First-principles data

At the HISS level, Sn on Ga's site next to a vacancy of O in β-Ga2O3 (space group C2/m) (on the Ga site with 6 O neighbours at a mean 2.00 Å and the O site with 4 Ga neighbours at a mean 2.01 Å, net spin 1 μB at charge +2 and 0 μB at charge +1, in a metastable form at charge +2 and +1) (remark: one charge is never the lowest (negative U); the pair isn't bound at some charges; the host also self-traps holes; such barriers missed their lab check, and real ones can be far lower) shows a classical h⁺ capture barrier (CCD curve crossing, q_initial = +1) of 0.61 eV and a Marcus hole-capture barrier, q = +1 of 0.58 eV.
According to r²SCAN+rVV10, Gd-doped polar orthorhombic HfO2 (Pca2₁) with Gd on 12.5% of cation sites and charge-compensating vacancies on 3.12% of O sites (coherently strained (111) film, 0% biaxial, disorder represented by one Hf28Gd4O62 quasirandom cell, single ferroelectric domain, 1-axis long, 3-axis parallel to the fluorite-referenced polarization) (remark: not checked against measurements) has a stress-form piezoelectric constant (e33) of -0.75 C/m², a stress-form piezoelectric constant (e31) of -0.23 C/m², a stress-form piezoelectric constant (e32) of -1.03 C/m², a stress-form piezoelectric constant (e15) of 0.23 C/m² and a stress-form piezoelectric constant (e24) of 0.66 C/m².
At the r²SCAN on HSE06 geometries level, a complex of a Mg dopant on an Al site and a Zn dopant on an Al site in AlN (charge 0, spin 1, about Cs symmetry, nucleus: Mg with 4 N at 2.00 to 2.06 Å, part of the defect, 2.06 Å from the atom with the most spin) shows an e²qQ/h for ²⁵Mg of 8.07 MHz and a local spin population from Voronoi analysis of 0.006 electrons.
According to GGA-PBEsol, Ti randomly substituted for Ni in NiSi (space group #62) (concentration 24% on the nickel sublattice, 12.0 per 100 sites overall) (remark: the lattice partly rebuilt itself on relaxing; a cell changed shape, which a film might not allow) has a typical nearest-neighbor distance d(Ti–Ti) of 2.85 Å, a typical distance d(Ti–Ni) to the closest Ni atom of 2.68 Å, a typical distance d(Ti–Si) to the closest Si atom of 2.48 Å, a typical nearest-neighbor distance d(Ni–Ni) of 2.62 Å, a typical distance d(Ni–Si) to the closest Si atom of 2.28 Å and a typical nearest-neighbor distance d(Si–Si) of 2.55 Å.
According to r²SCAN ΔSCF on r²SCAN+rVV10 geometries, a C atom (in C4H9O2Sb; bonded to 3 H and C; one of 2 alike) of the adsorbed product of the step O-Sb(OEt)2* + H → O-Sb(OEt)(OCHMe)* + H2 (earlier: Sb(OEt)3 binds at O-H and loses OEt as EtOH) on (101) surface of α-cristobalite SiO2 with a single-silanol density of 4.9 nm⁻² (θ = 0.61 nm⁻²) (remark: not checked against measurements; the product may have lower forms) has an initial-state part of the C 1s shift (relative to C bonded to 3 H and C in gaseous Sb(OEt)3) of 0.31 eV.
At the HSE06 on r²SCAN geometries level, an O atom (bonded to 2 In and 1 Ga; 2.90 Å from the defect) at interstitial H (charge +1; as a hydroxyl; nearest metals Ga at 2.3 Å, In at 2.4 Å, Ga at 2.6 Å, In at 3.0 Å and In at 3.4 Å) in amorphous In-Ga-O with In:Ga = 2:1 (remark: such values missed their lab check; a learned potential made the glass) shows a ¹⁷O NMR quadrupolar coupling parameter C_Q of 5.91 MHz.
According to r²SCAN, a complex of the C self-interstitial and an interstitial F atom in 4H-SiC (4H polytype, charge -2, Cs symmetry, atom: the defect's C, with 1 C and 3 Si as neighbours) (remark: further local modes may be missing) has an Einstein frequency along the stiffest axis (all other atoms fixed) of 1031 1/cm, a single-atom vibrational frequency along the axis of intermediate stiffness with all other atoms frozen of 724 1/cm and a lowest vibrational wavenumber from the single-atom partial Hessian (all other atoms frozen) of 575 1/cm.
According to ωB97X-D3(BJ), the reaction of SiCl(CH3)(OCH3)2 with CH3OH to form SiCl(OCH3)3 and CH4 in the gas phase has a ΔS‡(298 K, 1 bar) relative to separated reactants on the singlet surface of -187.1 J/(mol K) and a ΔE_ZPE (singlet TS minus separated reactants) of -3.1 kJ mol⁻¹.
At the r²SCAN ΔSCF on r²SCAN+rVV10 geometries level, a Hf atom (in C12H35HfN4; bonded to 4 N, and to O of the surface) of reacted Hf(NEtMe)4 (turned into C12H35HfN4 (with H3 from the slab, on O)) on O-terminated TiN(111) (1 ML of O on the sites of the next N layer, with H on one third of the O atoms) (θ = 0.62 nm⁻²) (remark: not checked against measurements; an idealized termination; other products may be lower; less sure for a transition metal in a compound) shows a core-level Hf 4f7/2 binding-energy shift (relative to Hf bonded to 4 N in gaseous Hf(NEtMe)4, after adding the adsorbate-free surface's work function) of 0.47 eV, an initial-state part of the Hf 4f7/2 shift (relative to Hf bonded to 4 N in gaseous Hf(NEtMe)4, after adding the adsorbate-free surface's work function) of 3.04 eV and a final-state (screening) part of the Hf 4f7/2 shift (relative to Hf bonded to 4 N in gaseous Hf(NEtMe)4, after adding the adsorbate-free surface's work function) of -2.57 eV.
According to r²SCAN, Au at the Σ13 (431)[-111] symmetric tilt grain boundary in bcc Mo (solute on the Mo site 2.3 Å away from the interface plane, boundary area of 1.01 nm² per solute atom) (remark: this method missed its lab check) has a solute segregation energy, referenced to a substitutional site in bulk Mo (negative values favour segregation) of -0.57 eV.
At the PBEsol ΔSCF on r²SCAN+rVV10 geometries level, a C atom (bonded to 3 H and Si; one of 6 alike) of intact adsorbed SiMe3(NHSiMe3) on pristine InP(110) (θ = 0.68 nm⁻²) (remark: not checked against measurements) shows a core-level C 1s binding-energy shift (relative to C bonded to 3 H and Si in gaseous SiMe3(NHSiMe3)) of -0.01 eV.
According to r²SCAN, an O atom (bonded to 1 In and 2 Ga; 2.65 Å from the defect) at interstitial H (charge +1; as a hydroxyl; nearest metals Ga at 2.2 Å, Ga at 2.4 Å, Ga at 2.7 Å, Ga at 2.7 Å and Ga at 2.8 Å) in amorphous In-Ga-O with In:Ga = 1:2 (remark: such values missed their lab check; a learned potential made the glass; includes a lasting rearrangement of the glass) has a ¹⁷O NMR quadrupolar coupling parameter C_Q of 5.68 MHz and an EFG asymmetry parameter η of 0.23.
According to rev-vdW-DF2, HCOOH adsorbed on Ir(211) precovered with 1.6 hfac per nm² (1.82 nm² cell, hfac: hexafluoroacetylacetonate) has a nearest-neighbour O_ads–Ir_surf distance of 2.12 Å, a maximum O-C bond length within the adsorbate of 1.30 Å, a length of the C–H bond in the adsorbed state of 1.10 Å and a length of the O–H bond in the adsorbed state of 1.02 Å.
According to r²SCAN, a complex of an interstitial F atom and an interstitial F atom in GaN (defect charge -1, Cs point symmetry) has a shortest F–Ga bond length at the defect of 1.921 Å, a 2nd-shortest F-Ga bond distance at the defect site of 1.931 Å and a total spin magnetic moment of 1 μ_B.
According to r²SCAN+rVV10, a shorted capacitor of polar (Pca21) Hf0.5Zr0.5O2 (111) between Ir(111) electrodes (6 cation planes thick, ordered alloy, fcc Ir strained to fit the film, abrupt single-domain model, polarization counted from cubic fluorite, with 1/2 N added for each outermost cation at its top interface, polarized toward the top interface) (remark: not checked against measurements; includes any change in the interface's reconstruction) has an uncorrected N incorporation energy at the stoichiometric interface, referenced to N2 at 0 K of 0.10 eV per N added.
According to RPBE//rev-vdW-DF2, the loss of one Cl atom from adsorbed SiCl3I to the Co/Si-terminated CoSi2(110) surface, leaving SiCl2I* and Cl* (remark: not checked against measurements) has a ΔE of reaction with adsorbates at infinite separation of -0.89 eV.
According to r²SCAN+rVV10, Mg/Nb co-doped orthorhombic Pbcn HfO2 with 6.25% Mg and 12.5% Nb on the cation sites (zero stress, one Hf26Nb4Mg2O64 special quasirandom structure (SQS)) (remark: not checked against measurements) has an energy relative to the polar orthorhombic Pca2_1 phase of 46.4 meV per formula unit.
At the r²SCAN-D4//ωB97X-D3(BJ) (ωB97X-V for some structures) level, the gas-phase ligand exchange Ru(C2H5)Cp(CO)2 + Al(CH3)3 → Ru(C2H5)(CH3)(CO)2 + Al(CH3)2Cp (remark: not checked against measurements; DFT didn't confirm the whole path) shows an enthalpy change at 298 K from the separated reactants to the singlet activated complex of step 1 of 2 of 95.5 kJ mol⁻¹.
At the GGA-PBEsol level, Ba-W co-doped m-HfO2 (P21/c), 6.25 cat% Ba and 6.25 cat% W (zero stress, one Hf28Ba2W2O64 special quasirandom structure (SQS)) (remark: not checked against measurements) shows a pseudocubic short-axis length of 5.170 Å, an intermediate pseudocubic lattice constant of 5.178 Å and a longest pseudocubic lattice parameter of 5.370 Å.
At the optB88-vdW on rev-vdW-DF2 geometries level, an ordered monolayer of the phosphonic acid C7H9O3P (R-PO(OH)2 → RPO3H* + ½ H2, R = benzyl) on clean NiAl(110) (3.46 molecules/nm², 2 per cell) (remark: not checked against measurements) shows a SAM formation energy per molecule vs the unfunctionalized surface and gas-phase precursor (negative if exothermic) of -3.03 eV.
According to PBEsol on r²SCAN+rVV10 geometries, perovskite-type BaTiO3 containing 1 K on Ba sites and 1 Ta on Ti sites per 8 formula units (monoclinic Cm, one special quasirandom structure, stress-free, pseudocubic axes a ≤ b ≤ c) (remark: not checked against measurements) has a ⟨Z*aa⟩ of Ba of 2.78 e, an average Born effective charge of Ba along the b axis of 2.78 e, a mean Born effective charge Z*cc of Ba of 2.79 e, a ⟨Z*aa⟩ of K of 1.22 e, an average Born effective charge of K along the b axis of 1.22 e and a mean Born effective charge Z*cc of K of 1.20 e.
According to optB86b-vdW on r²SCAN geometries, substitutional K in Al (space group #225) (remark: not checked against measurements) has a dissolution energy of K, referenced to bulk K of 2.61 eV.
According to LAK on r²SCAN geometries, an O atom (bonded to 4 In; 2.79 Å from the defect) at interstitial H (charge -1; as a hydroxyl; nearest metals Ga at 2.4 Å, In at 2.6 Å, In at 2.7 Å, In at 2.8 Å and In at 2.9 Å) in amorphous In-Ga oxide (In:Ga = 3:1) (remark: such values missed their lab check; a learned potential made the glass; metals trap two of the electrons, and in HSE06 such forms are almost never as stable as charge +1; includes a lasting rearrangement of the glass) has a ¹⁷O NMR quadrupolar coupling parameter C_Q of -2.11 MHz.
According to DD-RSH-CAM, an interstitial Ni atom in bixbyite Y2O3 (remark: a lower state may be missing; less sure for a partly filled d or f shell; a charge may not be stable; the host's gap may be too wide; this method missed its lab check) has a transition level ε(1+/0) measured from the VBM of 6.02 eV and a transition level ε(1+/0) measured down from the CBM of 1.06 eV.
At the HSE level, a complex of a Mg dopant on a Hf site and a Sc dopant on a Hf site in m-HfO2 (charge 0, spin 1/2, about C1 symmetry, nucleus: O with 2 Hf at 2.01 to 2.09 Å and 1 Sc at 2.10 Å, 2.56 Å from the atom with the most spin) shows a p-orbital spin population in the atom's PAW sphere of 0.044 electrons.
According to HSE, an O atom (bonded to 1 Zr at 2.05 Å and 2 Hf at 2.11 to 2.13 Å; 5.1 Å from the defect's centre; 2.8 Å into the amorphous Hf0.5Zr0.5O2 from the interface) at an O vacancy (charge 0; 5.6 Å into the amorphous Hf0.5Zr0.5O2 from the interface) in a stack of amorphous Hf0.5Zr0.5O2 on amorphous SiO2 (remark: one small model of the interface; includes a wider rearrangement of the stack) has an IAO partial charge on O in the ground state of -0.81 e.
According to PBEsol on HSE06 geometries, a complex of a Ti dopant on an In site and the O self-interstitial in bixbyite In2O3 (charge +2, spin 1/2, on the In site with 6 O at a mean 2.19 Å, about C1 symmetry, nucleus: In with 6 O at 2.10 to 2.31 Å, 4.52 Å from the atom with the most spin) has a ¹¹⁵In nuclear quadrupole coupling constant of 194 MHz and a local spin population from Voronoi analysis of -0.001 electrons.
At the ωB97M-V/SMD//B3LYP-D4 level, the Si-O bond cleavage of cluster Si(C6H5)(OH)2-OSiH3 (modelling a low-k film or a silane monolayer) by aqueous HF with H3O⁺ (associative reaction path, 1 M etchant as a preformed complex, 3 added explicit waters) (remark: this method missed its lab check; in ωB97M-V/SMD it lies below a neighboring minimum, so is no barrier from that side) shows a relative Gibbs energy of TS4 (Si-O bond breaking, 25 °C, separated reactants set to zero) of 33.5 kJ mol⁻¹.
At the r²SCAN level, an O atom (bonded to 3 In and 1 Zn; 2.86 Å from the defect) at interstitial H (charge +1; as a hydroxyl; nearest metals Zn at 2.3 Å, Zn at 2.4 Å, Zn at 2.6 Å, Zn at 2.6 Å and Zn at 2.6 Å) in amorphous In-Zn-O with In:Zn = 1:2 (remark: not checked against measurements; a learned potential made the glass; without the cell's charged background, about 0.2 eV higher per unit of positive charge; with the core hole its sign may differ) shows an initial-state O 1s binding energy relative to the average for oxygen in the defect-free film of -0.33 eV and a change in the atom's initial-state O 1s binding energy on introducing the defect of 0.08 eV.
At the HSE level, a complex of a Ca dopant on an Al site and a Cl dopant on an O site in corundum (Al2O3) (charge +1, spin 1/2, about C1 symmetry, nucleus: O with 4 Al at 1.84 to 1.98 Å, 2.76 Å from the atom with the most spin) shows an isotropic ¹⁷O HFCC of -3.92 MHz, an anisotropic part b of the ¹⁷O hyperfine interaction (A∥ = a_iso + 2b) of -4.34 MHz, a nuclear quadrupole coupling constant of ¹⁷O of 2.24 MHz, an EFG asymmetry parameter η of 0.58, a local spin population from Voronoi analysis of 0.023 electrons and a s-projected spin magnetization within the atom's PAW sphere of 0.001 electrons.
At the harmonic transition-state theory on optB88-vdW//rev-vdW-DF2 level, the bimolecular surface step from Al(CH3CH(CH2)CH3)3* + RuCl4* to Al(CH3CH(CH2)CH3)3Cl* + RuCl3* on RuAl(100) terminated by Al atoms (remark: the same calculation in rev-vdW-DF2 missed its lab check on barriers; a lower minimum lies just before the saddle; further bonds break past the saddle) shows a log10 k_fwd (s⁻¹ per site, unit coverages) at 200 °C of 8.7, a log10 k_fwd (s⁻¹ per site, unit coverages) at 300 °C of 9.4 and a log10 k_fwd (s⁻¹ per site, unit coverages) at 400 °C of 9.8.
According to r²SCAN-D4//ωB97X-D3(BJ), Ir(CH2CHCH2)(CO)3 + CH3CH2I → Ir(CH2CHCH2)(C2H5)I(CO)3 (gas phase, oxidative addition) (remark: the same calculation in ωB97M-V missed its lab check on activation energies; backside and radical paths weren't searched) has a 298 K activation enthalpy for the singlet channel measured from the separated-reactant asymptote of 150.7 kJ mol⁻¹.